First-principles data

Co_1 on Rh(100) by r²SCAN+rVV10 (remark: the program warned about an electronic state) → distance to the nearest Rh atom (at its lowest site) 2.45 Å, height above the clean surface's outermost atom (at its lowest site) 1.55 Å, Bader charge (at its lowest site) 0.37 e, magnitude of its Hirshfeld spin moment (at its lowest site) 2.41 μB